{"compound": "titanium orthosilicate", "space_group": "Cmmm, #65", "method": "GW (G0W0@LDA)", "calculated smallest valence-to-conduction band gap at the same k-point [eV]": 2.929}